Calculated properties

PBE gives a two-dimensional crystal of S2SeTeV2 a magnetic moment of 0.29 μ_B/atom.
PBE gives Li2CoTiO4 [P1] (Cm order) a magnetic moment of 0.38 μ_B/atom.